DFT results

amorphous form of InGaZnO4, O atom (neighbours Ga at 1.86 Å (which has 4 O), Zn at 1.97 Å (3 O), In at 2.06 Å (5 O); 2.23 Å from the defect) at an O vacancy (charge 0; the missing O was bonded to 2 Ga and 1 Zn; nearest metals In at 2.1 Å, Zn at 2.1 Å, Ga at 2.2 Å, Ga at 2.9 Å and In at 3.2 Å) / r2SCAN with half a core hole (remark: such values missed their lab check; a learned potential made the glass) / O K-edge NEXAFS onset shift referenced to the same atom without the defect 0.19 eV / O K-edge XAS spectral centroid relative to that of the same atom in the absence of the defect -0.25 eV